Computed values

Pr3MnBi5 in P63/mcm was studied in r2SCAN+rVV10, where its interband ε_2 at 3 eV equals 16 and its interband ε_2 at 5 eV equals 7.8.
Within DFT (r2SCAN), Zr2Se2S in Immm is found to have an interband ε_2 at 0.5 eV of 16, an interband ε_2 at 0.75 eV of 4.7, an interband ε_2 at 1 eV of 3.7, an interband ε_2 at 1.25 eV of 3.2, an interband ε_2 at 1.5 eV of 3.5 and an interband ε_2 at 2 eV of 6.4.
CaMg2Cu3 in P6_3/mmc was studied in DFT (r2SCAN), where its interband ε_2 at 0.5 eV equals 135, its interband ε_2 at 0.75 eV equals 71, its interband ε_2 at 1 eV equals 37, its interband ε_2 at 1.25 eV equals 16, its interband ε_2 at 1.5 eV equals 13 and its interband ε_2 at 2 eV equals 7.5.
VCr2Mn in F-43m was studied in DFT (r2SCAN), where its interband ε_2 at 0.5 eV equals 44, its interband ε_2 at 0.75 eV equals 32, its interband ε_2 at 1 eV equals 28, its interband ε_2 at 1.25 eV equals 24, its interband ε_2 at 1.5 eV equals 25 and its interband ε_2 at 2 eV equals 27.
Within DFT (r2SCAN), Y3CuIn3Ge2 in P-62m is found to have an interband ε_2 at 3 eV of 17 and an interband ε_2 at 5 eV of 6.5.
Within DFT (r2SCAN), Ti2Co3In in P4/mmm is found to have an interband ε_2 at 3 eV of 28 and an interband ε_2 at 5 eV of 9.5.
Ni12SiB5 in Immm was studied in DFT (r2SCAN), where its interband ε_2 at 3 eV equals 9.8 and its interband ε_2 at 5 eV equals 7.6.
CaPtSn2 in Cmcm was studied in DFT (r2SCAN), where its interband ε_2 at 0.5 eV equals 36, its interband ε_2 at 0.75 eV equals 28, its interband ε_2 at 1 eV equals 21, its interband ε_2 at 1.25 eV equals 16, its interband ε_2 at 1.5 eV equals 17 and its interband ε_2 at 2 eV equals 19.